When the (31-3) surface plane of InIr (C2/m) is calculated with r2SCAN, the surface energy σ is 1.4 J/m2.

When Au2Ga (Cmc21) is calculated with r2SCAN, the formation energy from the elements is -0.1 eV atom⁻¹.

We ran r2SCAN on the (0001) surface plane of Fe6Ta7 (R-3m) and found that its H2O adsorption energy ΔE_ads in the molecular state from r2SCAN is -0.93 eV.

We ran r2SCAN on BaK3Pt8 (R3m) and found that its magnetization M is 0.0 μB/atom.